DFT results

Crystal & Space group & System & Functional & Result & observed \\
\hline
ScNbSe2Te2 & Pmn21 & sheet, 2 layers & optB88-vdW & energy of cleavage 0.36 J/m^2 & - \\
InAlPAs & R3m & - & HSE06@PBE & calculated VBM–CBM gap 1.27 eV & - \\
beta-trisilicon tetranitride & - & (0001) face, 7.3 Å thin film & r²SCAN & VBM depth below vacuum 6.00 eV & - \\
monoclinic Ga5PAs4 & Cm, #8 & - & HSE06@PBE & calculated maximum gap around the Fermi energy 1.475 eV; calculated energy separation between the highest filled and lowest empty states 1.475 eV & GaP0.2As0.8 (alloy, F-43m): band gap = 1.65 eV (300 K, direct, electroreflectance) \\